We ran r²SCAN on HSE06 geometries on Fe on Ga's site next to a vacancy of N in wurtzite GaN (P63mc) (charge +2, spin 2, about Cs symmetry, nucleus: Ga with 4 N at 1.94 to 1.96 Å, 3.09 Å from the atom with the most spin, mean of 2 alike) (remark: the isotropic part lacks core polarization; in a test radical the isotropic part was over 25% off the all-electron value) and found that its isotropic ⁶⁹Ga hyperfine coupling a is 8.39 MHz and its axial ⁶⁹Ga hyperfine coupling b (A∥ = a + 2b) is 1.22 MHz.
We ran HSE on the Zn–Zn complex (Zn$_\text{Ga}$–Zn$_\text{Ga}$) in monoclinic indium gallium zinc oxide (No. 10) (Ga and Zn ordered in rows, charge 0, spin 1, about C2h symmetry, nucleus: Ga with 5 O at 1.86 to 2.20 Å, 3.8 Å from the atom with the most spin, mean of 4 alike) (remark: the isotropic part lacks core polarization) and found that its isotropic ⁶⁹Ga hyperfine coupling a is -3.04 MHz and its axial ⁶⁹Ga hyperfine coupling b (A∥ = a + 2b) is 0.21 MHz.